First-principles data

Compound  Space group  Case  Theory  Result
stannic fluoride (SnF4)  I4/mmm  +1.6% (001) biaxial strain  SCAN  average electron effective mass 0.57 m0
NaTi2CAs  P4mm  -  DFT-r2SCAN  calculated E_g 0.00 eV
ordered Sn0.25Si0.75O2  C2/m  -  DFT-PBE  ΔE_f -2.26 eV per atom
MnFePd6  P4/mmm  -  DFT-PBEsol  N(E) within ~0.2 eV of E_F 0.728 states/eV per atom; spin polarization near the Fermi level -8.04 %; maximum local spin moment 3.826 Bohr magnetons